{"compound": "free-standing (001) slab of polar orthorhombic (Pca21) ZrO2 with 4 cation layers", "system": "polar direction c, 27 Å² surface cell with 1 F⁻ attached to the positive face and 1 O exchanged for F on the negative face", "method": "one-shot HSE06 on r²SCAN+rVV10 orbitals and geometries", "remark": "not checked against measurements; rough, as the bare film leaves this phase", "energy change from the bare film (per pair of charges put on the faces, taking up HF and giving off H2O, negative if favorable) [eV]": -1.286}
{"compound": "a free-standing (011) film of 8 cation layers cut from polar orthorhombic (Pca21) HfO2", "system": "polar axis c, with 1 × (OH⁻ added on the positive face and H⁺ added on the negative face) per 37 Å² cell", "method": "HSE06 on r²SCAN+rVV10 geometries", "remark": "not checked against measurements; rough, as the bare film leaves this phase", "energy change from the bare film (per pair of charges put on the faces, taking up H2O, negative if favorable) [eV]": -0.862}